{"formula": "boron monoarsenide (BAs)", "sg": "F-43m", "case": "90° Shockley partial, Burgers vector 1/6⟨112⟩, line along ⟨110⟩, glide plane (111), core structure: glide set, with the single-period reconstruction, dipole array with cores 16 Å apart", "xc": "dielectric-dependent r2SCAN hybrid on r2SCAN geometries", "remark": "the same calculation in r2SCAN missed its lab check; the cell has little or no gap, so it may not be converged; an electronic state is unsure", "core energy relative to the lowest-energy core structure in r2SCAN, average of the As and B cores [eV/Å]": 0.066}
{"formula": "indium mononitride (InN)", "sg": "P6₃mc", "case": "basal 90° Shockley partial, Burgers vector 1/3⟨1-100⟩, line along ⟨11-20⟩, glide plane (0001), core structure: glide set, with the double-period reconstruction, dipole array with cores 17 Å apart", "xc": "LAK on r2SCAN geometries", "remark": "the same calculation in r2SCAN missed its lab check; the cell has little or no gap, so it may not be converged; depends a little on where the elastic correction puts the line; the structures' cores lie at unlike spacings", "core energy relative to the lowest-energy core structure in r2SCAN, average of the In and N cores [eV/Å]": 0.083}